Computed values

DFT (PBEsol) predicts that the (100) surface plane of CuO (I4/m, No. 87) (6.8 Å thick) has a density of states within about 0.2 eV of the Fermi level of 0.612 states/eV per atom. HSE12s gives the (10-10) surface of Hf3Co2Au3 (P-62m) (18.0 Å film) a density of states within about 0.2 eV of the Fermi level of 0.392 states/eV per atom. DFT (PBEsol) predicts that the (001) surface plane of LaZnGa3 (P21/m, No. 11) (17.1 Å thick) has a density of states within about 0.2 eV of the Fermi level of 0.401 states/eV per atom. HSE06 hybrid DFT predicts that the (11-20) surface of Rh2Co3Ni (P3m1) (5.1 Å film) has a density of states within about 0.2 eV of the Fermi level of 0.317 states/eV per atom, a spin polarisation near the Fermi level of -6.55 % and a largest spin moment on one atom of 2.245 μB. DFT (PBEsol) predicts that the (0001) surface of Fe7Ni2 (P-3m1) (21.9 Å film) has a density of states within about 0.2 eV of the Fermi level of 1.210 states/eV per atom, a spin polarisation near the Fermi level of -58.93 % and a largest spin moment on one atom of 2.798 μB. HSEsol gives the (110) surface of AuAgSb (F-43m) (4.5 Å film) a density of states within about 0.2 eV of the Fermi level of 0.421 states/eV per atom. DFT-LDA predicts that the (010) surface plane of La2Cu2O5 (Pbam, No. 55) (15.6 Å thick) has a density of states within about 0.2 eV of the Fermi level of 0.316 states/eV per atom. HSE06 hybrid DFT predicts that the (100) surface plane of TiW3N4 (Imm2, No. 44) (4.3 Å thick) has a density of states within about 0.2 eV of the Fermi level of 0.547 states/eV per atom. HSE06 hybrid DFT predicts that the (101) surface plane of YScAg4 (P4/mmm, No. 123) (10.0 Å thick) has a density of states within about 0.2 eV of the Fermi level of 0.392 states/eV per atom. MS1 predicts that the (100) surface plane of TiCrN (P4/nmm, No. 129) (4.4 Å thick) (remark: doubtful) has a density of states within about 0.2 eV of the Fermi level of 0.530 states/eV per atom, a spin polarisation near the Fermi level of 27.88 % and a largest spin moment on one atom of 2.254 μB. r2SCAN meta-GGA predicts that the (010) surface plane of Ca2Mg3Au2Ga (Cm, No. 8) (10.9 Å thick) (remark: doubtful) has a density of states within about 0.2 eV of the Fermi level of 0.529 states/eV per atom. r2SCAN+SOC predicts that the (010) surface plane of Ru3CuAl8 (Immm, No. 71) (12.5 Å thick) has a density of states within about 0.2 eV of the Fermi level of 0.187 states/eV per atom. DFT (PBEsol) predicts that TiRuRhZn (F-43m, No. 216) has a density of states within about 0.2 eV of the Fermi level of 0.809 states/eV per atom, a mean Fermi velocity of 3.398 10⁵ m/s, a shear modulus (Hill average) of 85.84 GPa, a Young's modulus (Hill average) of 227.8 GPa, an elastic constant C11 of 305.8 GPa and an elastic constant C12 of 175.6 GPa. HSE06 hybrid DFT predicts that the (110) surface plane of V3C (Cmcm, No. 63) (8.4 Å thick) has a density of states within about 0.2 eV of the Fermi level of 0.362 states/eV per atom. r2SCAN meta-GGA predicts that Pd2AuZn (Fm-3m) has a density of states within about 0.2 eV of the Fermi level of 0.249 states/eV per atom and a mean Fermi velocity of 8.000 10⁵ m/s. HSE06 hybrid DFT gives the (100) surface of NbCoP (Pnma) (12.1 Å film) a density of states within about 0.2 eV of the Fermi level of 0.463 states/eV per atom.